{"compound": "Ba2PdSe", "space_group": "R-3m", "method": "HSE06", "volume [Å³/atom]": 35.9}